Formula & Space group & Case & Functional & Result \\
\hline
YGe2TaO8 & I-4m2 & +1.5% uniaxial strain along [001] & LAK & effective mass of electrons 1.81 mₑ \\
TiFePd$_{2}$ & I4/mmm & - & SevenNet-l3i5 (machine-learned potential) & volume 14 Å³ per atom \\
beta-AgAlO$_{2}$ & - & +1% biaxial strain in the (001) plane & r2SCAN & onset of the high-absorption region (α ≥ 10/μm) 4.151 eV; R at 589 nm 11.36 %; refractive index at 589 nm 2.009; Im(ñ) at 589 nm 0.108; refractive index at 193 nm 2.075; Im(ñ) at 193 nm 0.538 \\
ZnP$_{2}$ & R3m & - & HSE06 & electronic density of states near the Fermi level (within about 0.2 eV) 0.269 states/eV per atom; average Fermi velocity 11.14 10⁵ m/s \\